Computed values

- Fm-3m Pt(100) on P4/nmm BiOBr(001): r2SCAN+rVV10 (remark: this method failed a lab check: work of separation) work of separation 0.687 J/m²
- Pm-3n V3Si(110) on Cmc21 BaMgF4(010): r2SCAN+rVV10 shortest distance across 2.08 Å, interface dipole 1.79 eV
- Hf3Ga on amorphous ZrO2: r²SCAN (remark: a learned potential made the glass) work function of the parted electrode 3.61 eV, unrelaxed work of separation 4.08 J/m²
- FePt(100) on YAlO3(001): r2SCAN+rVV10 (remark: this method failed a lab check: work of separation) work of separation 1.66 J/m²
- GaSb/In0.375Al0.625As0.6875Sb0.3125 on In0.375Al0.625As0.6875Sb0.3125(001): HSE06 + spin-orbit coupling electron barrier from the first layer into the second -0.140 eV, hole barrier from the first layer into the second 0.754 eV, calculated first layer's gap 0.695 eV, calculated second layer's gap 1.31 eV
- cubic La(111) on Zr(0001): r2SCAN+rVV10 work of separation 2.47 J/m², shortest distance across 3.09 Å, contact potential -1.00 eV
- Fm-3m CaS(100) on F-43m InP(110): r2SCAN+rVV10 work of separation 0.650 J/m², shortest distance across 2.81 Å, interface dipole -1.44 eV
- AlInAs2(100) [zincblende (110)] on CaPtO3(110): r2SCAN+rVV10 work of separation 2.77 J/m², shortest distance across 1.70 Å, interface dipole -1.30 eV
- Al0.5Ga0.5As/Al0.9375Ga0.0625As0.75P0.25 on Al0.5Ga0.5As(001): HSE06 + spin-orbit coupling electron barrier from the first layer into the second -0.360 eV, hole barrier from the first layer into the second 0.330 eV, calculated first layer's gap 1.96 eV, calculated second layer's gap 1.93 eV
- P-3m1 La2O2S(01-11) on F-43m GaP(110): r2SCAN+rVV10 with HSE06 band edges valence offset (film less substrate) -0.891 eV, conduction offset (film less substrate) 0.979 eV
- Ru2Si(010) on Cs2ZrCl6(110): r2SCAN+rVV10 (remark: this method failed a lab check: work of separation) work of separation 0.311 J/m²
- Mg2NF(101) on AlGa3N4(010) [wurtzite (11-20)]: r2SCAN+rVV10 with HSE06 band edges valence offset (film less substrate) 0.422 eV, conduction offset (film less substrate) 0.362 eV
- Nb(110) on LaAlO3(11−20) (rhombohedral perovskite structure): r2SCAN+rVV10 (remark: this method failed a lab check: a work of adhesion's change between two substrates) work of separation 1.95 J/m², work of adhesion (at most twice the metal's surface energy) 1.95 J/m², contact angle 102 degrees
- BaAgSb(10-10) on MgTa2O6(100): r2SCAN+rVV10 work of separation 0.332 J/m², shortest distance across 2.50 Å, interface dipole -1.02 eV
- V3Sb(100) on a K2PtS2(001) substrate: r2SCAN+rVV10 with HSE06 band edges (remark: this method failed a lab check: a barrier's change between two metals on one substrate) electron barrier 0.446 eV, hole barrier 1.96 eV
- TiIr3(100) on MoC(10-10): r2SCAN+rVV10 work of separation 5.72 J/m², shortest distance across 1.90 Å, contact potential -0.279 eV
- Au(100) on an AgAlSe2(101) substrate, lattice match 4: r2SCAN+rVV10 with HSE06 band edges (remark: this method failed a lab check: a barrier's change between two metals on one substrate) electron barrier 1.08 eV, hole barrier 1.23 eV
- R-3m Bi(01-12) on Pm-3m ScPt3(111), fit 4: r2SCAN+rVV10 work of separation 1.98 J/m², shortest distance across 2.74 Å, contact potential -0.859 eV
- HfSiS(001) on Rb2ZnCl4(001): r2SCAN+rVV10 (remark: this method failed a lab check: work of separation) work of separation 0.249 J/m²
- YSb(100) on GeSe(100): r2SCAN+rVV10 shortest distance across 2.83 Å, interface dipole -0.340 eV
- ScSe(100) on Rb2Se(110): r2SCAN+rVV10 (remark: this method failed a lab check: work of separation) work of separation 0.472 J/m²
- single-layer phosphorene contacted by Re(0001): r2SCAN+rVV10 (remark: the sheet didn't stay whole) unrelaxed work of separation 4.10 J/m², spacing 2.06 Å, work function of the contact 5.11 eV, change of vacuum level on adding the sheet -0.689 eV
- P21/m HfTe3(10-1) on R-3m Bi2Te3(0001): r2SCAN+rVV10 (remark: this method failed a lab check: work of separation) work of separation 0.301 J/m²
- ZnF2(101) on WS2(0001): r2SCAN+rVV10 with HSE06 band edges valence offset (film less substrate) -3.93 eV, conduction offset (film less substrate) 0.717 eV
- rhombohedral Mn3FeSi4(10-11) surface (space group R3): r²SCAN surface energy 1.83 J/m²
- LaSeF(0001) on hexagonal CdSe(10-10): r2SCAN+rVV10 with HSE06 band edges valence offset (film less substrate) -0.831 eV, conduction offset (film less substrate) 0.159 eV
- Im-3m Li(100) on I4/mcm W2B(001): r2SCAN+rVV10 work of separation 2.30 J/m², shortest distance across 2.40 Å, contact potential -2.09 eV
- CaF2(110) on Y2MoO6(010), lattice match 2: r2SCAN+rVV10 work of separation 1.04 J/m², shortest distance across 2.21 Å, interface dipole -2.12 eV
- 4H-SiC channel with an a-P2Sr2O7 dielectric: r²SCAN (remark: a learned potential made the glass) insulator density 3.34 g/cm³, insulator's optical permittivity 2.42
- ZnGa2Se4(001) on BaO(100), lattice match 2: r2SCAN+rVV10 work of separation 1.40 J/m², shortest distance across 1.84 Å, interface dipole 2.38 eV
- Ca4As2O(001) on monoclinic HfO2(11-1): r2SCAN+rVV10 work of separation 0.865 J/m², shortest distance across 2.32 Å, interface dipole -0.400 eV
- Bi(01-12) on BaSiN2(010): r2SCAN+rVV10 shortest distance across 3.66 Å, interface dipole 2.03 eV